Simulation summary

We ran the study of a defect (r2SCAN, against HSE06's band edges) on a vacancy on the O sublattice in hexagonal SrBe₃O₄ (space group P6̄2c, no. 190) and found that its energy of formation of the defect with the Fermi energy at the gap centre, in the growth limit that favours it is -0.44 eV.
When a vacancy on the Cl sublattice in rock-salt NaCl (space group Fm3̄m, no. 225) is calculated with the study of a defect (r2SCAN+rVV10, against HSE06's band edges), the energy of formation of the defect with the Fermi energy at the gap centre, in the growth limit that favours it is -0.78 eV.